DFT results

When the Si(CH3)4 + BH3 → SiH(CH3)3 + BH2CH3 TS (ligand exchange, gas phase) (singlet path) is calculated with ωB97X-D3(BJ), the interatomic distance R(B-C) of the incipient bond is 1.85 Å and the Mayer bond order between the bond-forming B and C atoms is 0.54.
When gaseous BMe2I⁻ (doublet, anion of: iododimethylborane) is calculated with ωB97X-D3(BJ) (remark: the ion is at best metastable), the distance between the central B atom and a coordinating C atom is 1.598 Å, the B–I distance is 2.331 Å, the carbon–boron–carbon angle is 119 degrees and the θ_C-B-I is 109 degrees.
When the encounter complex for gas-phase conversion of Rh(CH2CHCH2)(CO)2 and BH3 into RhH(CO)2 and BH2CH2CHCH2 by ligand exchange (singlet) is calculated with ωB97X-D3(BJ), the B-C internuclear distance for the bond formed in going from reactants to products is 3.52 Å and the B-C MBO (bond formed on reaction) is 0.00.
We ran PBE0-D3(BJ) on gaseous BMe2(Me-amd) (Me-amd: N,N'-dimethylacetamidinato) and found that its R(B-C), central atom-ligand is 1.599 Å, its R(B-N), central atom-ligand is 1.608 Å, its IAO charge on the central B is 0.30 e and its q_Bader(B), central atom is 2.05 e.
We ran PBE0-D3(BJ) on gaseous BMe3(AsH3) and found that its R(B-C), central atom-ligand is 1.568 Å, its R(B-As), central atom-ligand is 3.572 Å, its IAO charge on the central B is 0.39 e and its q_Bader(B), central atom is 2.01 e.
We ran ωB97X-D3(BJ) on gaseous BMe2(NMe3)⁺ (singlet, cation of: dimethyl(trimethylamine)boron) and found that its distance between the central B atom and a coordinating C atom is 1.551 Å, its B–N distance is 1.576 Å, its carbon–boron–carbon angle is 124 degrees and its θ_C-B-N is 118 degrees.
We ran ωB97X-D3(BJ) on gaseous B(CH2tBu)Cl2⁺ (doublet, cation of: dichloro(neopentyl)borane) and found that its distance between the central B atom and a coordinating C atom is 1.704 Å, its distance between the central B atom and a coordinating Cl atom is 1.702 Å, its θ_C-B-Cl is 116 degrees and its chlorine–boron–chlorine angle is 127 degrees.